DFT results

Crystal  Symmetry  System  Theory  Result
Zr2Ir2Ga  Immm  -  DFT (r2SCAN)  Zr 4d partial density of states at the Fermi level per eV per Zr atom 1.01; Ir 5d partial density of states at the Fermi level per eV per Ir atom 0.37; Ga 4s partial density of states at the Fermi level per eV per Ga atom 0.057; Ga 4p partial density of states at the Fermi level per eV per Ga atom 0.41
MgIrSn$_{4}$  I4/mcm  193Ir Mössbauer spectrum  DFT (r2SCAN)  Ir isomer shift relative to Ir metal -0.95 mm/s
BaZr(IO$_{3}$)$_{6}$  P$\bar{1}$  -  r2SCAN + spin-orbit coupling  valence-band spin splitting 0.00 meV; linear-in-k valence-band spin-splitting parameter 0.00 eV Å; conduction-band spin splitting 0.00 meV; conduction band spin splitting parameter α$_{c}$ 0.00 eV Å
CaRuBN  P4/nmm  -  DFT (r2SCAN)  reflection dip wavelength λ$_{dip}$ 530 nm; dip reflectance 46 %
SrMgAlSn$_{2}$  I$\bar{4}$m2  -  DFT (r2SCAN)  magnitude of the Mg quadrupole coupling constant 0.888 MHz; highest Mg NQR frequency 0.266 MHz; V$_{zz}$ at the Al nucleus 0.75 ×10²¹ V/m²; (V$_{xx}$ − V$_{yy}$)/V$_{zz}$ at the Al site 0.00; magnitude of the Al quadrupole coupling constant 2.64 MHz; highest Al NQR frequency 0.792 MHz
CaCr$_{4}$(PO$_{4}$)$_{4}$  P1  -  r2SCAN+U  incompressibility 74 GPa
Ti3Ir2Si3  Cmcm  -  DFT (r2SCAN)  absorption cross section per unit volume of a small sphere in water from 400 to 700 nm 13 μm²/μm³; absorption cross section per unit volume of a small sphere in water from 700 to 1350 nm 4.3 μm²/μm³
Ti4RhPt3  Pm  -  DFT (r2SCAN)  reflectance at 450 nm 54 %; reflectance at 550 nm 51 %; reflectance at 633 nm 52 %; reflectance at 650 nm 52 %